compound	case	theory	remark	log10 of the uptake rate on O-covered W over that on HfO2 (150 °C)	log10 of the uptake rate on O-covered W over that on HfO2 (250 °C)	log10 of the uptake rate on O-covered W over that on HfO2 (350 °C)
W(110), with half a layer of O in threefold hollows (2×1) versus amorphous HfO2 with 6.7 OH per nm²	initial uptake of tetrakis(dimethylamido)hafnium with no inhibitor, precursor at 10 Pa	transition-state theory on rev-vdW-DF2//r2SCAN+rVV10 (no better than guessing on published processes)	this method missed its lab check on sticking probabilities; first steps on ideal surfaces, not a film's selectivity; one patch of a glass that a learned potential made; this approach missed its lab check on selectivity; uptake on O-covered W may be too high	0.0	0.0	0.2